DFT results

At the HSE06 level, the (110) surface plane of TlKSe3 (Cmc21) (t_film = 6.0 Å) shows a calculated smallest direct gap of 2.490 eV.